According to DFT-PBEsol, the (110) surface of Co4CuGa5 (P4/mmm) (8.0 Å film) has a net magnetic moment μ of 0.0 μB/atom.
According to DFT-PBEsol, Mg₂SrY (P4/mmm) has a mean density of states in a window of roughly ±0.2 eV centred on EF of 1.064 states/eV per atom, a mean Fermi speed of 2.628 10⁵ m/s, a polycrystalline shear modulus in the Voigt-Reuss-Hill approximation of 16.22 GPa, an E_Hill of 41.15 GPa, an elastic stiffness c11 of 38.48 GPa and an elastic stiffness c12 of 26.80 GPa.